Calculated properties

Cs2NaVClF5 (I4mm), spins alternating (110) planes by DFT (PBEsol) => net magnetization 0.00 μB/atom
Ni3Ir2Co5 (P3m1) by vdW-DF-cx => net magnetization 1.05 μB/atom
FeY2C (Immm), +1% biaxial strain in the (001) plane, other dimensions held by DFT (PBEsol) => net magnetization 0.20 μB/atom
MoBaAsO6 (P-31c) by DFT (r2SCAN) => net magnetization 0.11 μB/atom
CoCsCl3 (P63/mmc), +1.5% biaxial strain in the (0001) plane by DFT (r2SCAN) => net magnetization 0.60 μB/atom
Sn3InAu10Co2 (Cm), spins alternating (110) planes by hybrid DFT (HSE06) => net magnetization 0.00 μB/atom
GaNi7 (I4/mmm) by HSEsol => net magnetization 0.61 μB/atom
V2ErRb3O8 (P-3m1), -1.2% biaxial strain in the (11-20) plane by hybrid DFT (HSE06) (remark: not the ground state) => net magnetization 0.21 μB/atom
Al6Cr6Mn (Immm) by PBEsol+SOC (remark: doubtful) => net magnetization 0.30 μB/atom
Fe7Co (R-3m) by AM05 => net magnetization 2.25 μB/atom
Pt2Fe2V (C2/m), -1% uniaxial strain along [010] by DFT (r2SCAN) (remark: doubtful) => net magnetization 0.91 μB/atom
MnAu4Mg3 (I4/mmm), +2.25% biaxial strain in the (001) plane, other dimensions held by DFT (r2SCAN) => net magnetization 0.55 μB/atom
NiPt2CoW2 (P4mm), on the lattice of Fe2CoPt2Ni by hybrid DFT (HSE06) => net magnetization 0.42 μB/atom
Ni5Fe3 (P4/mmm), at 9 GPa by DFT-LDA => net magnetization 1.30 μB/atom
Sn2FeLiO6 (R3), spins up-up-down by DFT (PBEsol) => net magnetization 0.17 μB/atom
MnPdSeS3 (Cm), +1.6% uniaxial strain along [010], other dimensions held by SCAN+rVV10 => net magnetization 0.49 μB/atom
D019 Co3Mo by DFT (PBEsol) => net magnetization 0.19 μB/atom
NiIrFeNb (Pmmm), spins up-up-down by DFT (PBEsol) => net magnetization 0.15 μB/atom
Pd6MnTa (P4/mmm), at 15 GPa by DFT (r2SCAN) => net magnetization 0.58 μB/atom
CeRbS2 (R-3m), +6.75% shear strain between [11-20] and [0001] by mTASK => net magnetization 0.25 μB/atom
Ni3PtFe2Cr4 (P4mm) by DFT (PBEsol) (remark: doubtful) => net magnetization 0.49 μB/atom
Co5Ir (P-62m), +1.2% shear strain between [1-100] and [0001] by vdW-DF-C09 => net magnetization 1.26 μB/atom
FeCo4Pt (P6/mmm) by HISS (remark: doubtful: the run may have ended in a false, metastable or unconverged electronic or spin state) => net magnetization 1.84 μB/atom
Cr2IrSbO8 (Cmmm), -0.75% uniaxial strain along [001] by DFT (r2SCAN) (remark: doubtful) => net magnetization 0.33 μB/atom
CrNa3H6 (C2/m) by GAM => net magnetization 0.30 μB/atom
Ti4VS6Se4 (P3m1) by r2SCAN+rVV10 => net magnetization 0.07 μB/atom
Sb6CrP2O16 (C2) by PBE+U => net magnetization 0.08 μB/atom
MnRbC3N3 (Fm-3m), on the lattice of CsMnC3N3 by DFT (r2SCAN) => net magnetization 0.12 μB/atom
CoSc2Mg2 (I4/mmm), at 4 GPa by LAK => net magnetization 0.21 μB/atom
Ga2Ni4FeMn (P4/mmm), +2% uniaxial strain along [001] by DFT (r2SCAN) => net magnetization 1.11 μB/atom
ZnCr (P4/nmm), spins up-down-up-down by DFT-LDA => net magnetization 0.00 μB/atom
Rh2O3(II)-type Fe2O3 (Pbcn) by hybrid DFT (HSE06) => net magnetization 2.00 μB/atom; vs measured: Fe2O3 (maghemite (γ)): saturation moment per atom = 0.486 μB (0 K)